HSE06 on r2SCAN geometries predicts that Si (Fd-3m) with Al on 1.85% of the Si sites (9.2×10²⁰ cm⁻³) (periodic array of neutral dopants, at the undoped r2SCAN lattice, no spin-orbit coupling) (remark: this method missed its lab check) has a calculated doping-induced band gap change between the host-like band edges of -0.145 eV.

transition-state theory on r2SCAN+rVV10 predicts that the reaction GeH4 → GeH3* + H* (with the H going to the surface's O, opening one of the surface's Si-O bonds) on amorphous SiO$_{2}$ with 4.1 OH/nm² (in-plane cell area 1.45 nm², pressure of the gas 10 Pa) (remark: this method missed its lab check on sticking probabilities; one patch of a glass that a learned potential made; the reference surface relaxed to a lower form; the slab has a lower form; with estimated vibrations) has a log10 of the forward prefactor in s⁻¹ at 250 °C, with the adsorbed state as the initial state of 11.3 and a log10 of the rate constant from the adsorbed state in s⁻¹ at 250 °C of -11.1.

ωB97M-V//ωB97X-D3(BJ) gives the gas-phase dissociation Ni(CO)3(NH3) → Ni(CO)2(NH3) + CO (remark: not checked against measurements) a bond dissociation energy at 0 K of 0.94 eV.

LAK on r2SCAN geometries predicts that interstitial H (charge 0; as H on metal; nearest metals Zn at 1.7 Å, Zn at 2.0 Å, Ga at 2.7 Å, Zn at 2.9 Å and In at 3.2 Å) in amorphous InGaZnO$_{4}$ (remark: not checked against measurements; a learned potential made the glass; this form is never the stable one in HSE06) has a standard deviation σ of the entire In, Ga and H hyperfine pattern in ESR of 16.7 mT, a standard deviation of the full EPR spectrum due to In, Ga and H hyperfine splittings excluding the largest-contributing nucleus of 5.6 mT and an effective fraction of the ~170-atom cell over which the spin is delocalised (participation ratio) of 0.037.

ωB97M-V//ωB97X-D3(BJ) predicts that the reactant complex of the gas-phase reaction Ru(C2H5)Cp(CO) + Si(OH)(OSiH3)3 → RuH(OSi(OSiH3)3)(C2H5)Cp(CO) (singlet; second reactant: a molecular model of a lone silanol; surface modeled: silica) (remark: not checked against measurements) has a ΔH(298 K) relative to separated reactants of -46.1 kJ/mol.

ωB97M-V//ωB97X-D3(BJ) gives the gas-phase oxidative addition RhCl(PF3)2 + N2H4 → Rh(NH2)2Cl(PF3)2 (remark: this method missed its lab check on transition metals' reaction enthalpies; a species has a lower, rearranged form; the path may end in a higher isomer of the product; a species is a high-lying triplet, not what would really form) a 298 K reaction enthalpy of 6.7 kJ/mol, a Gibbs free energy of reaction at 100 °C and 1 bar of 62.6 kJ/mol, a Gibbs free energy of reaction at 200 °C and 1 bar of 77.5 kJ/mol, a Gibbs free energy of reaction at 300 °C and 1 bar of 91.9 kJ/mol and a Gibbs free energy of reaction at 400 °C and 1 bar of 105.9 kJ/mol.

CCSD(T)//PBE0-D3(BJ) gives the gas-phase reaction NbF5(NHMe2) → NbF5 + HNMe2 (remark: not checked against measurements) an enthalpy of bond dissociation at 298 K of 144.4 kJ/mol.

r2SCAN predicts that the V_Nb–H complex in Al$_{3}$Nb (space group I4/mmm, no. 139) (remark: not checked against measurements) has a log₁₀ c$_{v}$ for 50% H trapping at 100 °C (c$_{v}$ in vacancies per host atom) of -4.0, a log₁₀ c$_{v}$ for 50% H trapping at 400 °C (c$_{v}$ in vacancies per host atom) of -2.6 and a log₁₀ c$_{v}$ for 50% H trapping at 800 °C (c$_{v}$ in vacancies per host atom) of -1.9.

ωB97M-V//PBE0-D3(BJ) predicts that the gas-phase reaction MgCl(NHtBu) → MgCl + NHtBu (remark: not checked against measurements) has an enthalpy of bond dissociation at 298 K of 327.2 kJ/mol, a Gibbs energy change on reaction at 298 K and 1 bar of 279 kJ/mol, a Gibbs energy change on reaction at 500 K and 1 bar of 244 kJ/mol and a Gibbs energy change on reaction at 700 K and 1 bar of 210 kJ/mol.

scalar-relativistic PBE0 predicts that an isolated pair of neutral Cd and Sn atoms (lowest electronic state found, relative to the separate atoms) (remark: not checked against measurements) has an E$_{int}$ at R = 0.35 Å of 9050.7 eV, an E$_{int}$ at R = 0.4 Å of 6268.2 eV, an E$_{int}$ at R = 0.45 Å of 4546.9 eV, an E$_{int}$ at R = 0.5 Å of 3390.3 eV, an E$_{int}$ at R = 0.6 Å of 1930.1 eV and an E$_{int}$ at R = 0.7 Å of 1112.5 eV.

PBEsol gives the band of the symmetric Si-C stretch of CH3 bonded to Si (mixed with the skeletal bend at Si bonded to two C, N and O; one mode per cell) at the reacting site after the step O-H* + SiMe2(NMe2)2 → O-SiMe2(NMe2)* + HNMe2 on hydroxyl-terminated α-Al$_{2}$O$_{3}$(0001) (15.3 μ-OH/nm²) (1.4 nm² supercell) (remark: not checked against measurements; the product may have lower forms) an IR intensity per cell with the field normal to the surface of 0.1 km/mol.

r2SCAN+rVV10 gives RP-phase Ca$_{3}$Zr$_{2}$O$_{7}$ ((001) film at +2% biaxial strain, space group Cmc21, the ideal Ruddlesden-Popper cell's axes a ≤ b) (remark: not checked against measurements) a lattice parameter a of 4.111 angstrom, a b of 4.111 angstrom, a c-axis lattice constant of 19.450 angstrom, a formula unit volume V$_{fu}$ of 164.39 Å^3 and a ⟨B–X–B⟩ angle (B = octahedral cation, X = bridging anion) of 147.3 degrees.

r2SCAN ΔSCF on HSE06 geometries predicts that a Si atom (bonded to 2 O at 1.65 to 1.68 Å and 2 Si at 2.42 to 2.61 Å; 2.5 Å from the defect's centre; 0.1 Å into the Si from the interface) at a Si vacancy (charge -1; spin moment 1 μB; 1.8 Å into the Si from the interface) in a stack of Si$_{4}$O$_{5}$N$_{2}$-on-silicon system with (001) substrate orientation (remark: atoms' shifts narrowly missed their lab check; one small model of the interface; the mean of any spin-split line; the frozen core made Si's shifts 12% too large in test molecules) has a Si 2p core-level shift relative to the mean binding energy inside defect-free Si of 2.16 eV.

LAK on r2SCAN geometries predicts that an O atom (bonded to 3 Ga; 3.97 Å from the defect) at an O vacancy holding one H (charge -1; as H on metal; the missing O was bonded to 1 In and 3 Ga; nearest metals Ga at 1.5 Å, Ga at 2.1 Å, Ga at 2.1 Å, In at 2.3 Å and In at 3.5 Å) in amorphous In-Ga-O with In:Ga = 1:5 (remark: such values missed their lab check; a learned potential made the glass; metals trap two of the electrons, and in HSE06 such forms are almost never as stable as charge +1) has an electric quadrupole coupling constant C_Q of the O-17 nucleus of 5.08 MHz.

dielectric-dependent r2SCAN hybrid on r2SCAN geometries predicts that B substituting for C at the Si-core basal-plane 90° Shockley partial in CSi (space group P6$_{3}$mc, no. 186) (4H polytype, Burgers vector 1/3⟨1-100⟩, line along ⟨11-20⟩, glide plane (0001), core structure: glide set, with the single-period reconstruction, one defect per 12.3 Å of line) (remark: the same calculation in r2SCAN missed its lab check in Si) has a defect–dislocation interaction energy at defect charge q = -1, with attraction counted as positive of 0.97 eV.

harmonic transition-state theory on optB88-vdW//rev-vdW-DF2 predicts that MoO$_{2}$Br$_{2}$_ads + SiH$_{3}$_ads → MoO$_{2}$Br_ads + SiH$_{3}$Br_ads over Mo(110) (remark: the same calculation in rev-vdW-DF2 missed its lab check on barriers; a much lower path may exist; only an estimate, as no saddle converged; further bonds break past the saddle) has a log10 of the forward rate constant in s⁻¹ at 200 °C, per site at unit coverages of -33.9, a log10 of the forward rate constant in s⁻¹ at 300 °C, per site at unit coverages of -25.4, a log10 of the forward rate constant in s⁻¹ at 400 °C, per site at unit coverages of -19.4 and a log10(k$_{rev}$/s⁻¹) at 300 °C, per site at unit coverages of -16.9.

LAK ΔSCF on r2SCAN geometries predicts that a Zn atom (neighbours O at 1.91, 1.92 and 2.02 Å; H at 1.87 Å; nearest metal Ga at 2.96 Å; 1.87 Å from the defect) at interstitial H (charge -1; as H on metal; nearest metals Zn at 1.9 Å, In at 1.9 Å, Ga at 2.6 Å, In at 2.8 Å and Zn at 2.8 Å) in amorphous InGaZnO_x (In/Ga/Zn molar ratio 1/3/2) (remark: not checked against measurements; a learned potential made the glass; usually not the lowest form at this charge; includes a lasting rearrangement of the glass; without the cell's charged background, about 0.2 eV higher per unit of positive charge) has a ΔBE(Zn 2p) relative to the Zn mean in the defect-free film of 0.09 eV.

ωB97M-V//ωB97X-D3(BJ) gives gaseous Si(CH2)(CH3)2(NHSi(CH3)3) a GS spin multiplicity of 2.

scalar-relativistic MP2 predicts that the Ag + Sn system (two neutral atoms in free space) (lowest-lying state found, classical elastic scattering, repulsive part of the interaction, vs. relative kinetic energy) (remark: not checked against measurements) has a transport cross-section σ$_{tr}$ at E = 100 eV of 5.36 Å² and a transport cross-section σ$_{tr}$ at E = 300 eV of 3.53 Å².

PBE0-D3(BJ)/SMD//B3LYP-D4 predicts that the splitting of the silicon–hydrogen bond of Si(GeH$_{3}$)F$_{2}$–H (a cluster mimicking SiGe) by the OH⁻ anion in water (microsolvated by 3 extra waters, 1 mol/L etchant, associative route) (remark: this method missed its lab check) has a Gibbs energy change ΔG for forming the prereaction complex from the separated reactants at 25 °C of 34.8 kJ/mol, a G(first intermediate, adduct) − G(separated reactants) at 25 °C of -50.8 kJ/mol, a Gibbs energy at 25 °C of the second transition state, where the silicon–hydrogen bond breaks, referenced to infinitely separated reactants of 16.2 kJ/mol, a free energy of intermediate 2, with the bond cleaved and a new group on the centre, relative to the isolated reactants at 25 °C of 10.2 kJ/mol and a Gibbs free energy of the product complex relative to the separated reactants at 25 °C of -128.1 kJ/mol.

r2SCAN with a full core hole predicts that an O atom (neighbours In at 2.02 Å (which has 5 O), In at 2.15 Å (6 O), In at 2.17 Å (5 O)) in amorphous In2O3 (defect-free, quenched sample 2, 1 eV broadening, energy scale calibrated to ZnO's measured peak) (remark: not checked against measurements; a learned potential made the glass) has an O K-edge XANES peak height (absolute cross section, peak 1 of 3) of 1.05 Mb, a σ$_{abs}$ at O K-edge peak 2 of 3 of 0.53 Mb and an O K-edge XANES peak cross-section (peak 3 of 3) of 0.51 Mb.

ωB97M-V/SMD//B3LYP-D4 predicts that the second saddle point along the reaction path for Si–Ge bond rupture by HF in water-solvated Si(GeH$_{3}$)$_{2}$F-GeH$_{3}$ (cluster model for SiGe) (3 further explicit waters, etchant at 1 mol/L, associative path; at this point: Si-Ge breaks and H transfer) has a Si-Ge WBO (bond to leaving group) of 0.28, a q$_{IAO}$(central Si) of 1.12 e and an IAO atomic charge on the departing Ge atom of -0.32 e.

LDA gives ZrO$_{2}$ in the tetragonal P42/nmc phase with 3.12% yttrium and 3.12% tantalum substitution on the cation sublattice (cell and ions relaxed to zero stress, single Zr$_{30}$YTaO$_{64}$ SQS cell) (remark: the same calculation in r2SCAN+rVV10 missed its lab check; functionals disagree widely) a mean static dielectric constant at fixed strain of 42.0, a lowest principal static dielectric constant at constant strain of 21.3, an ε$_{2}$^S (static, ε$_{1}$^S ≤ ε$_{2}$^S ≤ ε$_{3}$^S, principal values) of 49.7 and a greatest principal value of the static relative permittivity tensor at zero strain change of 54.9.

ωB97M-V//ωB97X-D3(BJ) gives gas-phase fragmentation of the NbCl$_{5}$(NH$_{3}$)⁻ anion to NbCl$_{5}$⁻ and neutral NH$_{3}$ (remark: not checked against measurements) an energy of dissociation at 0 K of 0.82 eV.

r2SCAN-D4//ωB97X-D3(BJ) gives gaseous WCl4Br⁻ (triplet, anion of: bromotetrachlorotungsten) (remark: the singlet is spin-contaminated, so the true gap is probably about twice this) an E(singlet) − E(triplet) of 0.33 eV.

r2SCAN ΔSCF on r2SCAN+rVV10 geometries gives a Cl atom (in Cl3Hf; bonded to Hf; accepting an H bond from N; one of 2 alike) of the adsorbed product of the step N-H* + HfCl4 → N-HfCl3* + HCl on β-Si3N4(10-10) with 4.5 NH2 and 4.5 NH per nm² (coverage 0.76 per nm²) (remark: its lab check passed, but had no case like this; the product may have lower forms) a Cl 2p3/2 binding energy (referenced to the vacuum level of the adsorbate-free surface, calibrated to one measured line) of 203.00 eV.

B3LYP-D4/C-PCM gives the first transition state in the aqueous cleavage of the Ti-O bond of Ti(OH)3-OTi(OH)3 (a cluster model of TiO2) by HCl (3 further explicit waters, etchant at 1 mol/L, its parts already together, a path on which the metal first binds the new group; at this point: Ti-Cl forms) a Ti–O distance to the leaving group of 1.844 angstrom, an imaginary frequency magnitude of 136 cm^-1, a titanium–chlorine separation along the forming bond of 3.036 angstrom and an angle between the incoming and leaving groups at the reaction center of 83 degrees.

r2SCAN+rVV10 predicts that a free-standing (10-10) film of 8 cation layers cut from wurtzite (P63mc) ZnO (bare) (remark: not checked against measurements; the k-mesh can miss a band edge) has a χ (bulk CBM, two-surface average) of 5.07 eV.

r2SCAN+rVV10//rev-vdW-DF2 predicts that the reaction Rh(Me-amd)(CO)2* → Rh(Me-amd)(CO)* + CO* on Si-terminated MnP-type RhSi(011) (axes b < a < c) (Me-amd: N,N'-dimethylacetamidinate) (remark: this method puts whole depositions too far uphill) has a reaction energy for separately adsorbed reactants and products of -0.09 eV.

B2GP-PLYP-D3(BJ)//ωB97X-D3(BJ) gives the electron-induced heterolytic cleavage SnCl$_{3}$ → SnCl$_{2}$⁺ + Cl⁻ in the gas phase (remark: not checked against measurements) a thermochemical threshold E$_{th}$(0 K) of 8.20 eV.

optB88-vdW//rev-vdW-DF2 gives the reaction RuO(acac)* → Ru(acac)* + O* on Ru(10-11) (acac: acetylacetonate) (remark: the same calculation in rev-vdW-DF2 missed its lab check) a forward barrier E$_{a}$,fwd, referenced to the adsorbed reactant of 0.38 eV.

r2SCAN gives Ga-site Ge paired with H in an interstitial position in hexagonal GaN (spin magnetic moments of 0 and 1 μB in charge states +2 and +1, respectively, metastable in charge state +2) (remark: one charge is never the lowest (negative U); the pair isn't bound at some charges; such values missed their lab check) a relaxation energy in charge state +2, from the equilibrium geometry of charge state +1 of 1.18 eV, a Huang–Rhys factor in charge state +2, starting from the geometry of charge state +1 of 43, a ħΩ (charge +2, +2/+1 configuration coordinate) of 25 meV and a ħΩ (charge +1, +2/+1 configuration coordinate) of 28 meV.